First-principles data

According to WC, the rubidium chromium vanadium chloride RbCrVCl6 (#163) has a largest spin moment on one atom of 3.015 μB.